[r2SCAN] alpha-gallium nitride, pair made of substitutional Si on the Ga site and substitutional Mn on the Ga site, charge +1, Cs symmetry, local vibrational mode: the highest of 8, mainly a stretch of N-Si: harmonic vibrational frequency = 804 cm-1, harmonic frequency with the defect's ²⁸Si replaced by ³⁰Si = 799 cm-1, harmonic vibrational frequency with one ¹⁴N atom 1.75 Å from the defect's Si replaced by ¹⁵N = 787 cm-1
[PBEsol on HSE06 geometries] cubic yttria (Ia-3), pair made of substitutional Zr on the Y site and substitutional Zr on the Y site, charge -1, spin 1/2, on the Y site with 6 O at a mean 2.28 Å and the Y site with 6 O at a mean 2.28 Å, about C1 symmetry, nucleus: Zr with 6 O at 2.16 to 2.26 Å, part of the defect and with the most spin (remark: hardly checked against measurements for such a metal; much of the isotropic part may be the PAW potential's error; the isotropic part is numerically unsure by about 3 MHz; the orbital term is left out, and may be large; the isotropic part lacks core polarization): isotropic component of the ⁹¹Zr hyperfine tensor = -78.3 MHz
[LAK on r²SCAN geometries] amorphous indium gallium zinc oxide with an atomic ratio of In:Ga:Zn = 2:1:2, O atom (bonded to 1 In and 3 Zn at 1.91 to 2.32 Å), pristine, quenched model 7 (remark: such values missed their lab check; a learned potential made the glass): oxygen-17 quadrupolar coupling C_Q = 1.02 MHz
[ωB97M-V on a saddle from the learned potential OrbMol-v2] bimolecular oxidative-addition reaction between MoI4(g) and HI(g) producing MoHI5(g) (remark: not checked against measurements; DFT didn't confirm this saddle): Eel(TS) − ΣE_el(isolated reactants) for the singlet path = 121.9 kJ mol⁻¹
[r²SCAN+rVV10] monoclinic ZrO2(001) hydroxylated to 7.5 bridged OH groups/nm², surface O atom (bonded to H and 2 Zr; accepting an H bond from O, donating an H bond to O; 0.2 Å below the adsorbate-free surface's top heavy atom) beside reacted acetic acid (split into C2H3O2 (on Zr) and H (on O)), areal coverage of 0.93 per square nanometer (remark: other products may be lower): O-H bond distance = 1.01 Å, O-Zr bond distance = 2.14 Å, accepted H-bond length (H···acceptor, O donor) = 1.85 Å, H···O distance of the donated hydrogen bond = 1.59 Å
[RPBE//r²SCAN+rVV10] H-covered Ge(110), reaction H* + H* → H2(g) (recombinative desorption) at two top atoms that face each other across a trough (Ge-H and Ge-H), 1.36 nm² cell (remark: not checked against measurements): overall reaction energy, products separated = 1.26 eV, reaction energy, final state = products on the surface before desorption = 1.27 eV, energy needed to release the adsorbed product into the gas phase = -0.01 eV
[RPBE//r²SCAN+rVV10] (110) MgF2 surface, ligand transfer F* + SiCl4 → Cl* + SiFCl3, which hands Cl to a top Mg atom (originally bonded to 5 F), lateral cell area of 1.58 nm² (remark: r2SCAN+rVV10 missed its lab check on barriers): activation energy from the adsorbed state = 0.82 eV, ΔETS (relative to the separated reactants) = 1.05 eV, reverse activation barrier relative to the adsorbed products = 0.17 eV
[HSE06] anatase (titanium dioxide), pair made of substitutional Y on the Ti site and substitutional N on the O site, charge +1, spin 1/2, about Cs symmetry, nucleus: N with 1 O at 1.34 Å, 2 Ti at 1.98 to 2.13 Å and 1 Y at 2.42 Å, part of the defect and with the most spin: ¹⁴N isotropic hyperfine coupling constant = 25.5 MHz, nitrogen-14 anisotropic hyperfine parameter (A∥ − a)/2 = 35.3 MHz, Voronoi spin population of the atom = 0.679 electrons, s-orbital spin population in the atom's PAW sphere = 0.017 electrons, p-orbital spin population in the atom's PAW sphere = 0.451 electrons
[r2SCAN] amorphous indium gallium zinc oxide with an atomic ratio of In:Ga:Zn = 4:1:1, In atom (bonded to 5 O; 3.06 Å from the defect) at interstitial H (charge -1; as a hydroxyl; nearest metals Ga at 2.4 Å, In at 2.7 Å, In at 2.7 Å, In at 2.9 Å and In at 3.1 Å) (remark: not checked against measurements; a learned potential made the glass; metals trap two of the electrons, and in HSE06 such forms are almost never as stable as charge +1; includes a lasting rearrangement of the glass; without the cell's charged background, about 0.2 eV higher per unit of positive charge; with the core hole its sign may differ): In 1s binding energy shift in the initial-state approximation, relative to the In mean in the pristine film = 0.48 eV, initial-state contribution to the In 1s binding energy shift, referenced to the same atom with no defect present = 0.23 eV
[ωB97X-D3(BJ)] gas-phase protolysis transition state [HfI4···HN(CH3)2]‡ leading to Hf(N(CH3)2)I3 + HI, on the singlet surface: d(Hf–I) of the breaking bond = 3.41 Å, Hf–I Mayer BO (bond being broken) = 0.28, d(H–N) of the breaking bond = 1.85 Å, H–N Mayer BO (bond being broken) = 0.06, d(Hf–N) of the forming bond = 2.01 Å, forming-bond Hf-N Mayer BO = 1.07
[rev-vdW-DF2] Al(CH3)2Cl on Al/Ir-terminated IrAl(110) in the presence of preadsorbed fluorine (9.8 × 10¹⁴ atoms/cm²), simulation cell of 1.02 nm² in the surface plane (remark: the surface itself rearranges; the layer rearranges into a higher form than its reference, and a lower one may exist; an adsorbed state may be short-lived; it may split as it lands; the layer has a lower arrangement that the search missed; the search may have missed a lower arrangement of the layer; may include a further rebuilding of the surface): shortest interfacial Al–Ir bond, adsorbate Al to surface Ir = 2.74 Å, d_min(Al_ads-Al_surf) = 2.88 Å, shortest interfacial C–Ir bond, adsorbate C to surface Ir = 2.27 Å, shortest interfacial C–Al bond, adsorbate C to surface Al = 2.39 Å, shortest interfacial H–Al bond, adsorbate H to surface Al = 2.00 Å, shortest interfacial Cl–Ir bond, adsorbate Cl to surface Ir = 2.44 Å
[HSE06 ΔSCF] SiO2 on Si0.75Ge0.25(110) biaxially strained to the Si lattice constant, Si atom (bonded to 1 F at 1.62 Å and 3 Si at 2.34 to 2.37 Å; bonded to the added F; 1.0 Å into the Si0.75Ge0.25 from the interface) at a Si dangling bond (backed by three Si, a centre of the Pb family) with added F (charge 0; 0.3 Å into the Si0.75Ge0.25 from the interface) in a stack (remark: atoms' shifts narrowly missed their lab check; one small model of the interface; the frozen core made Si's shifts 12% too large in test molecules): Si 2p binding energy shift with respect to the same atom without the defect = 0.98 eV
[HSE06] corundum (aluminum oxide), pair made of substitutional Zn on the Al site and substitutional Zn on the Al site, charge 0, spin 1, about Ci symmetry, nucleus: O with 3 Al at 1.83 to 1.94 Å and 1 Zn at 1.93 Å, 2.82 Å from the atom with the most spin, mean of 2 alike (remark: HSE06, which gave the structure, may spread the hole too far): principal component of A(¹⁷O) with the smallest absolute value = 1.08 MHz, ¹⁷O HFC principal value Aii (second largest in magnitude) = 1.45 MHz, largest-magnitude principal value of the ¹⁷O hyperfine tensor = -17.9 MHz, core contribution to the ¹⁷O Fermi contact term = 5.31 MHz
[r2SCAN] amorphous indium gallium zinc oxide with an atomic ratio of In:Ga:Zn = 1:3:2, Zn atom (bonded to 4 O; 3.92 Å from the defect) at an O vacancy holding two H (charge 0; as two H on metals; the missing O was bonded to 1 Ga and 3 Zn; nearest metals Zn at 1.7 Å, Zn at 2.0 Å, Ga at 2.3 Å, Zn at 2.9 Å and Ga at 3.2 Å) (remark: not checked against measurements; a learned potential made the glass; with the core hole its sign may differ): Zn 1s binding energy shift in the initial-state approximation, relative to the Zn mean in the pristine film = -0.74 eV, initial-state contribution to the Zn 1s binding energy shift, referenced to the same atom with no defect present = -0.74 eV
[r2SCAN] amorphous indium gallium zinc oxide with an atomic ratio of In:Ga:Zn = 1:4:1, O atom (neighbours Ga at 1.82 Å (which has 4 O), In at 2.11 Å (5 O), In at 2.35 Å (5 O); 2.78 Å from the defect) at interstitial H (charge -1; as H on metal; nearest metals Ga at 1.6 Å, Ga at 2.1 Å, In at 3.1 Å, Ga at 3.3 Å and Ga at 3.4 Å) (remark: such values missed their lab check; a learned potential made the glass; usually not the lowest form at this charge; includes a lasting rearrangement of the glass): oxygen-17 quadrupolar coupling C_Q = 5.10 MHz, asymmetry ηQ of the quadrupole coupling tensor = 0.53
[r²SCAN with semicore states] am-Ga2O3, O atom (bonded to 3 Ga at 1.87 to 1.98 Å), pristine, quenched model 6 (remark: such values missed their lab check; a learned potential made the glass): oxygen-17 quadrupolar coupling C_Q = -2.74 MHz
[RPBE] Cr diffusion along the (10-12)[1-210] symmetric tilt grain boundary in hcp Ru (remark: the same calculation in r2SCAN missed its lab check; may depend on the cell's width): barrier to chromium migration by an interstitial or interstitialcy mechanism along [10-1-1] = 2.42 eV
[HISS] ZrSiO4 (I41/amd), P on Si's site, net spin 1 μB at charge -2 and 0 μB at charge -3, in a metastable form at charge -2 (remark: it has rearranged away from the named sites; one charge is never the lowest (negative U); such values missed their lab check): relaxation energy in charge state -2, from the equilibrium geometry of charge state -3 = 1.58 eV, S (q = -2, from the q = -3 geometry) = 53, effective harmonic phonon energy of the q = -2 potential energy curve in the -2/-3 configuration coordinate diagram = 26 meV, relaxation energy in charge state -3, from the equilibrium geometry of charge state -2 = 1.80 eV, S (q = -3, from the q = -2 geometry) = 43, effective harmonic phonon energy of the q = -3 potential energy curve in the -2/-3 configuration coordinate diagram = 38 meV
[rev-vdW-DF2] Mo(PhMe)2 adsorbed on Mo(110) precovered with 9.1 O per nm², 1.75 nm² cell (remark: includes a transfer of charge that depends on the cell, and is probably overstated): adsorbate net charge from Bader charge analysis = 0.68 e, adsorption-induced work function change = -1.85 eV, top harmonic vibrational frequency of the adsorbed species = 3131 cm-1
[r²SCAN on r²SCAN+rVV10 geometries] pristine am-HfO2 surface, Cl atom (in Cl3Hf; bonded to Hf, and to Hf of the surface) of reacted HfCl4 (split into Cl3Hf (on Hf and O) and Cl (on Hf)), areal coverage of 0.84 per square nanometer (remark: one small patch, and a learned potential made the glass; other products may be lower): ground-state QTAIM charge of Cl = -0.64 e, Bader charge of Cl with the core hole (hole charge included) = 0.06 e, screening electrons gained by the adsorbate with the core hole (Bader count, which overstates charge transfer) = 0.22
[rev-vdW-DF2] platinum complex Pt(cyclo-C(CH2)CHCHCHCH)(CH3)3 adsorbed on the (111) face of Pt (remark: an adsorbate's ring lies on the surface, and has nearly left its metal): adsorbate net charge from Bader charge analysis = 0.31 e, adsorption-induced work function shift Δφ for a surface area of 1.69 nm² per adsorbate = -1.10 eV, top harmonic vibrational frequency of the adsorbed species = 3078 cm-1
[PBEsol on rescaled r²SCAN geometries] cobalt (Co) (Fm-3m), interstitial-interstitial C–H complex, 108 atoms in the defect-free supercell (remark: not checked against measurements): maximum binding energy among the configurations examined (attraction positive) = 0.015 eV
[r²SCAN on HSE06 geometries] HZO (HfZrO4) (Pc), pair made of substitutional Y on the Hf site and substitutional Al on the Zr site, polar orthorhombic phase, Hf and Zr in alternate (001) planes, charge -1, spin 1/2, about C1 symmetry, nucleus: Hf with 7 O at 2.01 to 2.29 Å, 3.22 Å from the atom with the most spin (remark: this charge is never the stable one): Voronoi spin population of the atom = -0.003 electrons
[HSE06] h-boron nitride (P6_3/mmc), pair made of substitutional O on the N site and substitutional Mg on the B site, at the measured lattice, charge +1, spin 1/2, about Cs symmetry, nucleus: N with 2 B at 1.42 to 1.43 Å and 1 Mg at 1.95 Å, with the most spin, mean of 2 alike: ¹⁴N principal hyperfine coupling constant (smallest in magnitude) = 21.3 MHz, ¹⁴N principal hyperfine coupling constant (middle by magnitude) = 22.8 MHz, ¹⁴N HFC tensor principal value of greatest magnitude = 85.8 MHz, core spin-polarisation contribution to the ¹⁴N Fermi contact term = -20.9 MHz
[ωB97M-V//ωB97X-D3(BJ)] reactant complex of the gas-phase abstraction Rh(C2H4)2(acac) + O → Rh(CH3C(O)CHC(CH2)O)(C2H4)2 + OH, triplet; acac: acetylacetonate (remark: not checked against measurements): relative enthalpy at 298 K (vs. separated reactants) = -101.7 kJ mol⁻¹
[HSE06 at r²SCAN's lattice] hafnium silicate (HfSiO4) (I4_1/amd), pair made of substitutional Ti on the Hf site and substitutional P on the Si site, charge -2, C1 symmetry, atom: the defect's P, with 3 O and 1 Si as neighbours: highest single-atom vibrational wavenumber with all other atoms frozen = 696 cm-1
[G0W0@ωB97X-D3(BJ)//ωB97X-D3(BJ)] gaseous TiF4(NHMe2), name: (dimethylamine)tetrafluorotitanium (remark: not checked against measurements): vertical ionization energy from occupied level 13 (counted from the HOMO, degenerate levels as one) = 18.2 eV, vertical ionization energy from occupied level 14 (counted from the HOMO, degenerate levels as one) = 22.2 eV, vertical ionization energy from occupied level 15 (counted from the HOMO, degenerate levels as one) = 24.0 eV, vertical ionization energy from occupied level 16 (counted from the HOMO, degenerate levels as one) = 29.7 eV, vertical ionization energy from occupied level 17 (counted from the HOMO, degenerate levels as one) = 35.4 eV, vertical ionization energy from occupied level 18 (counted from the HOMO, degenerate levels as one) = 36.0 eV
[rev-vdW-DF2] the reaction HCOOH* → CHOH* + O* on Ir(111) precovered with 3.9 CO per nm², 1.03 nm² cell: d(O–C) at the transition state for the bond being cleaved = 2.04 Å, imaginary frequency of the transition state (magnitude, rigid slab) = 322 cm-1, transition-state net Bader charge of the adsorbate = -0.53 e, zero-point energy contribution to the forward activation barrier = -0.04 eV
[r2SCAN] Pbca Hf0.5Zr0.5O2 with 3.12% Si cation-site substitution and 3.12% uncompensated O-site vacancies, cell and ions relaxed to zero stress, single Zr16Hf15SiO62 SQS cell (remark: not checked against measurements; an electronic state is unsure): ΔE vs. Pca2_1 = 1.3 meV per formula unit
[LAK on r²SCAN geometries] anatase TiO2:Ge (I41/amd) with Ge_Ti on 3.12% of Ti sites, 9.1×10²⁰ cm⁻³, periodically repeated neutral dopants, lattice constants fixed at the undoped r2SCAN values, no SOC (remark: not checked against measurements): impurity scattering potential for electrons (rms matrix element times cell volume) at q = 0.66 Å⁻¹ and 0.12 eV from the conduction band edge = 44 eV Å³
[HSE06 on r²SCAN geometries] amorphous indium gallium zinc oxide with an atomic ratio of In:Ga:Zn = 2:1:3, O atom (bonded to 2 In, 1 Ga and 1 Zn; to 2 In and 1 Zn without the defect; 3.67 Å from the defect) at interstitial H (charge -1; as H on metal; nearest metals Zn at 1.5 Å, Zn at 1.8 Å, Zn at 1.9 Å, Zn at 2.9 Å and Zn at 3.4 Å) (remark: such values missed their lab check; a learned potential made the glass; usually not the lowest form at this charge; includes a lasting rearrangement of the glass): oxygen-17 quadrupolar coupling C_Q = -1.23 MHz
[r²SCAN+rVV10] adsorbed iron cluster of 2 atoms on single-layer WS2 (remark: this method missed its lab check; reactions weren't searched for, so a lower one may exist): energy of the surface-bond-breaking configuration relative to the lowest-energy intact configuration = -2.07 eV